r2SCAN+rVV10 gives a neutral Sc vacancy (12-fold site) in Y2Sc2O (P4/mmm) (30-atom cell) a density of states within about 0.4 eV of the Fermi level of 1.081 states/eV per atom.